Computed values

Ge2STeSe2 (space group Cm) by r2SCAN+rVV10 (remark: doubtful) => m$_{h}$* (harmonic average over directions) 1.659 m_0
BaSr$_{2}$CaO$_{4}$ (space group No. 123) by r²SCAN => m$_{h}$* (harmonic average over directions) 0.853 m_0, ω$_{max}$(Γ) of the simulation cell 342.8 cm^-1
MgGe4O9 (space group C2) by GGA-PBEsol => m$_{h}$* (harmonic average over directions) 5.002 m_0
TaNS (space group No. 12) by GGA-PBEsol (remark: doubtful: it relaxed to a cell whose proportions differ from the given one's by over 8%) => m$_{h}$* (harmonic average over directions) 1.083 m_0, modulus of rigidity (Hill average) 15.84 GPa, E$_{VRH}$ 41.43 GPa, ν$_{VRH}$ 0.308, longitudinal wave speed c$_{L}$ in a polycrystal 2.918 km/s
BeCdHgTe$_{3}$ (space group No. 156) by WC => m$_{h}$* (harmonic average over directions) 0.120 m_0
Ca$_{2}$Mg$_{2}$SiGe (space group No. 26) by TASK => m$_{h}$* (harmonic average over directions) 0.294 m_0
ScInAl2N4 (space group Cm) by TASK (remark: doubtful) => m$_{h}$* (harmonic average over directions) 0.649 m_0
CdSnPAs (space group I212121) by r²SCAN => m$_{h}$* (harmonic average over directions) 0.078 m_0, modulus of rigidity (Hill average) 28.66 GPa, E$_{VRH}$ 74.18 GPa, ν$_{VRH}$ 0.294, longitudinal wave speed c$_{L}$ in a polycrystal 4.347 km/s
tetragonal Bi2ZnSrCs2 (space group P-4m2) by TASK => m$_{h}$* (harmonic average over directions) 0.686 m_0
YSc$_{2}$Al$_{3}$N$_{6}$ (space group No. 164) by r²SCAN => m$_{h}$* (harmonic average over directions) 0.450 m_0
Zn$_{2}$SiSeS$_{3}$ (space group No. 1) by r²SCAN (remark: doubtful) => m$_{h}$* (harmonic average over directions) 0.713 m_0
cubic perovskite CsHgF$_{3}$, (111) biaxial strain, ε$_{∥}$ = -3.6%, ε$_{⊥}$ = 0 by GLLB-SC (remark: doubtful) => m$_{h}$* (harmonic average over directions) 0.893 m_0
ordered Ca$_{0.25}$Sr$_{0.75}$S (space group No. 123) by r²SCAN => m$_{h}$* (harmonic average over directions) 0.557 m_0, modulus of rigidity (Hill average) 36.54 GPa, E$_{VRH}$ 89.48 GPa, elastic constant C$_{11}$ 99.89 GPa, elastic constant C$_{12}$ 42.26 GPa
ordered Mg$_{0.2}$Cd$_{0.8}$O (space group No. 82) by GGA-PBEsol (remark: doubtful: the gap is so narrow that the bands may be inverted) => m$_{h}$* (harmonic average over directions) 0.201 m_0
ordered Mg$_{0.75}$Zn$_{0.25}$Se (space group No. 166) by DFT-LDA => m$_{h}$* (harmonic average over directions) 0.540 m_0
MgHgZnTe3 (space group Pmm2) by DFT-LDA => m$_{h}$* (harmonic average over directions) 0.154 m_0